Calculated properties

Q: What does PW91 give for ordered Hf0.5Zr0.25Ti0.25O2 in #111 (+2.4% biaxial strain in the (001) plane)?
A: The volume is 11 Å³/atom.

Task: estimate the PBEsol result for Ag3Cu3Sn2 in #25.
Answer: density of states within about 0.2 eV of the Fermi level 0.268 states/eV per atom